Simulation summary

HSE06+D3(BJ) gives C incorporated on the N sublattice (CN) (site 2 of 6) in Al5InN6 in P3m1 (16.7% C doping) a computed energy separation between the highest filled and lowest empty states of 0.000 eV.
PET-OMAD-S (machine-learned potential) predicts that As2Bi5Ga6In2Sb in Fmm2 has an average volume per atom of 30 Å^3/atom.
hybrid DFT (HSE06) gives Ga incorporated on the Au sublattice (GaAu) in AuInNiRh in F-43m (1 out of 8) a substitution energy E_sub of -1.8 eV.
DFT-PBEsol gives a (10-10)-oriented PoY surface in Fm-3m (7.6 Å slab) an electronic DOS in a window of about ±0.2 eV centered on the Fermi energy of 0.820 states/eV per atom.